Simulation summary

crystal; symmetry; functional; result; experiment
spinel nickel germanate; -; PBEsol+SOC; "largest atomic spin magnetic moment 1.542 Bohr magnetons; magnitude of the largest atomic orbital magnetic moment 0.143 Bohr magnetons"; ordered moment 2.2 μB (cubic, for Ni, 4.2 K)
trigonal HgB₂C₈N₈; P3̄m1, #164; HSE06+D3(BJ); mean atomic volume 16.5 Å3/atom; -
cubic TiFeCoSi (titanium iron cobalt silicide); F4̄3m, #216; MACE-MPA-0 (machine-learned potential); min. optical phonon freq. at Γ (imag. as negative) 243.1 cm^-1; -
trigonal Li-Pd-Au compound LiPd₂Au₉; P3̄m1, #164; HSE06; N(E) within ~0.4 eV of EF 0.255 states/eV per atom; -